Computed values

| formula | symmetry | system | functional | remark | result | measured |
|---|---|---|---|---|---|---|
| palladium silicide Pd2Si | P31m, No. 157 | - | PBE | - | unit-cell parameter a 6.533 Å; c 3.511 Å | - |
| ruthenium cobalt silicide RuCoSi2 | P2_1, No. 4 | - | PET-OMat-S (machine-learned potential) | - | average volume per atom 12.1 Å^3/atom | - |
| NaInSi2O6 clinopyroxene | - | - | PBE | - | unit-cell parameter a 10.08 Å; lattice parameter b 9.272 Å; c 5.449 Å; ρ 3.970 g/cc; average nearest-neighbor distance 1.756 Å; angle β between the conventional lattice vectors a and c 107.6 ° | density 4.13 g/cm³ (pyroxene, calculated from X-ray cell) |
| (110)-oriented AlInGaPSb2 surface | C222_1, No. 20 | 17.2 Å thick layer | PBE0@PBE | - | computed Eg^dir 1.941 eV | - |
| NbWSe2Te2 | P3m1 | neutral W-on-Te antisite (next to 3 W), 24-atom cell, from the pure elements | PET-OMat-S (machine-learned potential) | doubtful: it includes the strain energy of another functional's geometry | formation energy 4.15 eV | - |
| alpha-SnO | P4/nmm, No. 129 | Al_{Sn} defect, biaxial ε∥ = -0.75% on (001), doping level 1/16 | PBE+D3(BJ) | - | DOS within ~0.4 eV of EF 0.089 states/eV per atom | - |
| titanium aluminum carbide Ti5Al2C3 | R-3m, No. 166 | In_{Al} defect, with 16.7% indium | LDA | - | DOS within ~0.4 eV of EF 0.347 states/eV per atom | - |
| Ti-Cu-Al compound Ti2CuAl3 | Cm, No. 8 | - | SevenNet-0 (machine-learned potential) | - | G_VRH 26.69 GPa; isotropic Young's modulus in the Voigt–Reuss–Hill (VRH) scheme 74.07 GPa; ν_VRH 0.388; speed of sound (longitudinal, polycrystalline) 5.781 km/s; S-wave velocity of the polycrystalline material 2.477 km/s; θD^el 335.8 K | - |